First-principles data

HfO2:Be (Pca2₁, 3.12% cation-site substitution, 1.56% of O sites vacant for charge balance), (001) film at +2% biaxial strain, one quasi-random Hf31BeO63 cell, single domain, axis 1 the long one and 3 along the polarization as counted from fluorite / r2SCAN+rVV10 (remark: not checked against measurements) / elastic stiffness constant C11 255 GPa / elastic stiffness constant C22 360 GPa / elastic stiffness constant C33 336 GPa / elastic stiffness constant C23 101 GPa / elastic stiffness constant C13 68 GPa / elastic stiffness constant C12 80 GPa
gaseous RhCp(NCMe)⁻, doublet, anion of: (acetonitrile)(cyclopentadienyl)rhodium / ωB97M-V//ωB97X-D3(BJ) (remark: spin-contaminated) / electronic spin-state splitting E_quartet − E_doublet 0.33 eV
AlF* → Al* + F* on Rh(211) / r2SCAN+rVV10//rev-vdW-DF2 (remark: the same calculation in rev-vdW-DF2 missed its lab check; the slab's lower magnetic state isn't used) / activation energy from the adsorbed reactant 1.79 eV / apparent activation energy relative to the gas-phase reactant -2.69 eV
ullmannite-type PdSbS, r2SCAN structure / HSE06 + Boltzmann transport with a constant relaxation time (remark: the same calculation in r2SCAN missed its lab check on Hall coefficients for a constant mean free path; the mean Hall coefficient's sign depends on the scattering that is assumed) / ordinary R_H (295 K, B → 0) -9.66 ×10⁻¹⁰ m³/C
interstitial C at the asymmetric 33.6° grain boundary (-2 -13 5)/(-3 -3 2) (Σ33) in bcc Mo, site ranked 32 of 76 from the most stable by a learned potential, 0.72 solute atoms per nm² / PBEsol + Landauer transport (remark: the same calculation in r2SCAN missed its lab check on pure metals' clean boundaries) / ΔRA relative to the clean boundary 0.034 fΩ m² / area-specific resistance 0.847 fΩ m² / mean reflection coefficient for electrons arriving from the (-2 -13 5) grain 51.9 % / mean reflection coefficient for electrons arriving from the (-3 -3 2) grain 51.1 % / G/A (Landauer) 0.6084 ×10¹⁵ S/m²
glassy La2Si2O7, reaction La-O + H2O → La-OH + H-O of one molecule with one La-O bond, at one 2.75 Å bond picked for a low transition state, with the attacked La bonded to 8 O, and the leaving O to 1 Si and 2 La at angles of 92° and 98° to the bond, before the molecule comes / r2SCAN+rVV10 (remark: a learned potential made the glass) / atoms-in-molecules (AIM) charge on the La undergoing attack 2.21 e / atoms-in-molecules (AIM) net charge of the leaving oxygen -1.56 e
amorphous InGaZnO4 with a low mass density of 5.53 g cm⁻³, Ga atom (neighbours O at 1.83, 1.83 and 1.86 Å; H at 1.63 Å; nearest metal Zn at 3.09 Å; 1.63 Å from the defect) at an O vacancy holding two H (charge 0; as two H on metals; the missing O was bonded to 1 Ga and 2 Zn; nearest metals Zn at 1.7 Å, Ga at 2.2 Å, Zn at 2.6 Å, Zn at 3.3 Å and Ga at 3.7 Å) / r2SCAN (remark: not checked against measurements; a learned potential made the glass; includes a lasting rearrangement of the glass; with the core hole its sign may differ) / ΔE_B(Ga 1s, initial state) with respect to the pristine-film Ga average -0.24 eV / initial-state Ga 1s core-level binding energy shift relative to the same atom in the defect-free structure 0.43 eV
gaseous ReF6⁻, triplet, anion of: rhenium hexafluoride / PBE0-D3(BJ)//ωB97X-D3(BJ) (remark: the singlet is spin-contaminated, so the true gap is probably about twice this) / S–T gap E_singlet − E_triplet (without ZPVE) 0.39 eV
monoclinic zirconium(IV) oxide, C–vacancy complex (C(O)–v(O)), charge +1, spin 1/2, on the O site with 4 Zr at a mean 2.21 Å and the O site with 3 Zr at a mean 2.09 Å, about C1 symmetry, nucleus: Zr with 6 O at 2.06 to 2.32 Å and 1 C at 2.39 Å, 2.39 Å from the atom with the most spin / PBEsol on HSE06 geometries (remark: this charge is never the stable one) / net spin within the atom's Voronoi cell 0.028 electrons
amorphous In-Ga oxide (In:Ga = 1:2), Ga atom (bonded to 4 O; 3.70 Å from the defect) at an O vacancy holding one H (charge +1; as H on metal; the missing O was bonded to 1 In and 2 Ga; nearest metals Ga at 1.9 Å, Ga at 2.0 Å, In at 2.3 Å, In at 3.3 Å and Ga at 3.5 Å) / r2SCAN (remark: such values missed their lab check; a learned potential made the glass) / ⁷¹Ga quadrupole coupling constant (C_Q) -13.9 MHz / EFG asymmetry parameter η 0.56
tetragonal HfNi2Si2 (I4/mmm), averaged over orientations, single crystal with fully diffuse surfaces / r2SCAN + spin-orbit coupling + a Boltzmann size-effect model (remark: not checked against measurements; its bulk resistivity comes from a calculation that missed its lab check) / square-wire resistivity at 295 K and 5 nm linewidth 33.8 μΩ cm / square-wire resistivity at 295 K and 10 nm linewidth 23.4 μΩ cm / square-wire resistivity at 295 K and 20 nm linewidth 18.1 μΩ cm / square-wire resistivity at 295 K and 50 nm linewidth 15.0 μΩ cm
α-cristobalite SiO2(101) with 4.9 Si-H per nm², reaction Si-H* + Ru(tmm)(CO)3 → Si-Ru(CO)3(tmm·H)* (Ru(tmm)(CO)3 = tricarbonyl(trimethylenemethane)ruthenium), 1.63 nm² cell, gas at 10 Pa / transition-state theory on rev-vdW-DF2//r2SCAN+rVV10 (remark: this method missed its lab check on sticking probabilities; with estimated vibrations) / log10 of net reaction events per site per second at 150 °C, disregarding competing reactions -25.5 / log10 of net reaction events per site per second at 250 °C, disregarding competing reactions -20.5 / log10 of net reaction events per site per second at 350 °C, disregarding competing reactions -17.0 / log10 of net reaction events per site per second at 450 °C, disregarding competing reactions -14.5